Simulation summary

Formula & System & Method & Remark & Segregation energy from an interstitial site in bulk Cu (negative if bound) (most stable site) [eV] \\
\hline
H at the Σ13 (431) symmetric tilt grain boundary about [-111] in fcc Cu & one impurity atom per 0.98 nm² & DFT (PBEsol) & the same calculation in r2SCAN missed its lab check & -0.18 \\